Computed values

| Crystal | Case | Theory | Remark | Relative potential energy (reference: substrate at rest, projectile far from the surface) [eV] |
|---|---|---|---|---|
| β-Si3N4(0001) with 6.0 NH2 and 6.0 NH groups per nm², F-substituted at 4.0 NH2 sites per nm² | one impact of a neutral 25 eV Ar atom, perpendicular impact, aimed 1.43 Å laterally from a F atom 0.2 Å beneath the top and 1.64 Å from a H atom 0.8 Å beneath the top, 0 K slab, at the instant of greatest force on the projectile | r2SCAN+rVV10 on r2SCAN geometries | not checked against measurements; one trajectory, not a mean | 11.23 |
| bare non-crystalline InGaZnO4 | one impact of a neutral 5 eV Cl atom, normal incidence, aimed 0.1 Å from the highest In atom, on a line passing 1.69 Å from O at the top and 0.10 Å from In 1.2 Å below the top, slab at 0 K, at the moment of greatest force on the projectile | r2SCAN+rVV10 on r2SCAN geometries | not checked against measurements; one trajectory, not a mean; a learned potential made the glass | 3.22 |
| fluorinated monoclinic HfO2(-111), with 18.3 F per nm² | one impact of a neutral 50 eV Kr atom, incident along the normal, aimed at a point 0.1 Å from the highest Hf atom, on a line that passes 0.54 Å from F 1.8 Å above the top and 0.10 Å from Hf at the top, slab at 0 K, at the moment of the greatest force on the projectile | PBEsol on r2SCAN geometries | not checked against measurements; one trajectory, not a mean | 18.19 |
| H-passivated Si(100) (2×1), one H per dimer atom, after 6.8 per nm² of H-to-Cl exchange | one impact of a neutral 25 eV Ar atom, incident along the surface normal, on a trajectory passing 1.95 Å from the Cl atom 1.9 Å above the top and 1.23 Å from the Si atom 2.5 Å below the top, substrate at 0 K, at the moment of maximum force on the projectile | RPBE on r2SCAN geometries | not checked against measurements; one trajectory, not a mean | 14.61 |
| single-layer WS2 | one impact of a neutral 5 eV H atom, perpendicular impact, aimed 0.49 Å laterally from a surface S at the very top and 1.42 Å from a W atom 1.6 Å beneath the top, 0 K slab, at the instant of greatest force on the projectile | PBEsol on r2SCAN geometries | not checked against measurements; one trajectory, not a mean | 3.48 |
| Cl-terminated Si0.5Ge0.5(100)-(2×1) (one Cl per dimer atom) | one impact of a neutral 50 eV Ar atom, incident at 75° from the normal, on a line that passes 1.85 Å from Cl 1.9 Å above the top and 1.08 Å from Cl 2.0 Å above the top, slab at 0 K, at the moment of the greatest force on the projectile | RPBE on r2SCAN geometries | not checked against measurements; one trajectory, not a mean | 7.43 |
| Cl/W(110) with 7.1 Cl per nm² added to the bare surface | one impact of a neutral 25 eV Ar atom, incident along the normal, aimed at a point 0.1 Å from the highest atom, which is Cl, on a line that passes 0.08 Å from Cl 1.9 Å above the top and 1.30 Å from W 0.1 Å below the top, slab at 0 K, at the moment of the greatest force on the projectile | PBEsol on r2SCAN geometries | not checked against measurements; one trajectory, not a mean | 11.70 |
| free sheet of graphene | one impact of a neutral 25 eV Kr atom, θ = 0°, trajectory passing 1.10 Å from one outermost C and 1.11 Å from a second outermost C, substrate at 0 K, snapshot at the projectile's peak force | PBEsol on r2SCAN geometries | not checked against measurements; one trajectory, not a mean | 10.52 |
| bare TiN(100) slab | one impact of a neutral 25 eV H atom, perpendicular impact, aimed 1.08 Å laterally from a surface N at the very top and 1.12 Å from a Ti atom 0.2 Å beneath the top, 0 K slab, at the instant of greatest force on the projectile | PBEsol on r2SCAN geometries | not checked against measurements; one trajectory, not a mean; leaves out the loss to the electrons, which may be larger | 19.41 |
| clean (111)-oriented copper surface | one impact of a neutral 50 eV Ar atom, polar angle of incidence 75°, impact parameters of 1.76 Å and 1.16 Å with respect to two first-layer Cu atoms, surface temperature 0 K, evaluated when the force on the projectile peaks | r²SCAN | not checked against measurements; one trajectory, not a mean | 3.90 |
| low-cristobalite SiO2(101) functionalized with 2.4 Me3SiO and 2.4 OH per square nanometre | one impact of a neutral 50 eV Ar atom, incident along the normal, on a line that passes 1.79 Å from H 0.4 Å above the top and 1.19 Å from H 0.1 Å below the top, slab at 0 K, at the moment of the greatest force on the projectile | r2SCAN+rVV10 on r2SCAN geometries | not checked against measurements; one trajectory, not a mean | 24.38 |